First-principles data

[PET-MAD-S 1.6 (machine-learned potential)] monoclinic Sc2Y3 (space group C2/c): formation enthalpy = 0.04 eV per atom
[DFT (r2SCAN)] Au4Ag3Al (space group P4/mmm): mean density of states in a window of roughly ±0.4 eV centred on E_F = 0.262 states/eV per atom
[BEEF-vdW] monoclinic Cu2La2AsP (space group C2/m): mean density of states in a window of roughly ±0.4 eV centred on E_F = 0.639 states/eV per atom
[r2SCAN+SOC] SrAgZn2In (space group Imm2), (100) surface, 8.7 Å film: work function φ = 3.43 eV
[HISS] trigonal Ga2Mg2S2Se3 (space group P-3m1): calculated minimum direct band gap = 2.060 eV, hole effective mass (harmonic mean over directions) = 0.541 mₑ
[hybrid DFT (HSE06)] tetragonal AgAuSc (space group I4mm), (110) facet, film thickness 12.4 Å: work function φ = 4.17 eV
[hybrid DFT (HSE06)] rhombohedral ZrCrCN (space group R3m) (remark: not the ground state): net magnetization = 0.71 μB/atom
[DFT-PBEsol] indium(III) nitride, Cl incorporated on the N sublattice, 1 out of 18 (remark: doubtful): energy of substitution = 0.52 eV
[hybrid DFT (HSE06)] trigonal Cu2Ni3Co (space group P3m1), (11-20) facet, film thickness 3.7 Å: work function φ = 4.26 eV
[DFT (r2SCAN)] Cs2TlAs (space group P21/m), (010) surface, 5.0 Å film: E_vac − E_CBM = 0.85 eV
[DFT (r2SCAN)] monoclinic Ga7Au2Ca3 (space group C2/m): mean density of states in a window of roughly ±0.4 eV centred on E_F = 0.333 states/eV per atom
[DFT (r2SCAN)] tetragonal Sn2Cu2PtNiSc2 (space group P-4m2) (remark: doubtful: two programs disagree under PBEsol): extinction coefficient at 589 nm = 3.332
[DFT (r2SCAN)] hexagonal Nb2BAs (space group P6_3/mmc), Sn incorporated on the As sublattice, 1 out of 8: mean density of states in a window of roughly ±0.4 eV centred on E_F = 0.313 states/eV per atom
[DFT (r2SCAN)] Ba2LiAg3Ge4 (space group P-4m2): reflectivity at 589 nm = 58.52 %, real part of the complex refractive index at 589 nm = 1.351, extinction coefficient at 589 nm = 2.738, real part of the complex refractive index at 193 nm = 1.133, extinction coefficient at 193 nm = 1.709
[DFT-PBEsol] hexagonal GaMnLa3S7 (space group P6_3) (remark: not the ground state): calculated highest occupied to lowest unoccupied eigenvalue gap = 0.158 eV
[PET-OMat-S (machine-learned potential)] orthorhombic Co3Ru3Ge2Si4 (space group Amm2), neutral Co antisite on the Ru site (next to 4 Co, 2 Ge, 2 Ru and 6 Si), 36-atom supercell, referenced to the pure elements: formation enthalpy = 0.36 eV
[hybrid DFT (HSE06)] tetragonal Al2PBi (space group I-42d), Ge incorporated on the P sublattice, 1 out of 8: calculated largest energy gap near the Fermi level = 1.157 eV, calculated highest occupied to lowest unoccupied eigenvalue gap = 0.000 eV
[vdW-DF2] orthorhombic manganese ditelluride (space group Cmcm), neutral C interstitial defect, supercell of 24 atoms, under manganese-rich conditions (remark: doubtful: it includes the strain energy of another functional's geometry): formation enthalpy = 2.92 eV
[DFT-PBEsol] orthorhombic CuBa2O3 (space group Immm), H incorporated on the O sublattice (next to 2 Cu), 1 out of 15: mean density of states in a window of roughly ±0.4 eV centred on E_F = 0.154 states/eV per atom
[DFT-PBEsol] tetragonal SnAuMg2 (space group P4/mmm) (remark: doubtful): mean density of states in a window of roughly ±0.2 eV centred on E_F = 0.312 states/eV per atom
[hybrid DFT (HSE06)] tetragonal SnNiRhLaSb (space group P4/nmm), neutral Rh antisite on the Sn site, supercell of 30 atoms: mean density of states in a window of roughly ±0.4 eV centred on E_F = 0.531 states/eV per atom
[DFT (r2SCAN)] orthorhombic Co6FeMn5 (space group Cmmm): formation enthalpy = -0.17 eV per atom
[HSE06+D3] Ti2HgCl4 (space group C2/m): calculated largest energy gap near the Fermi level = 0.598 eV, calculated highest occupied to lowest unoccupied eigenvalue gap = 0.598 eV
[r2SCAN+rVV10] rhombohedral ZrHfCS (space group R3m), (11-20) facet, film thickness 8.4 Å: work function φ = 3.57 eV